{"formula": "Zn2Au3Cu3Y8", "sg": "No. 139", "xc": "HSE", "remark": "doubtful: it includes the strain energy of another functional's geometry", "E_mix (ref. Y4Au3Zn and Y4Cu3Zn, both P4/mmm) [meV/atom]": -8.415}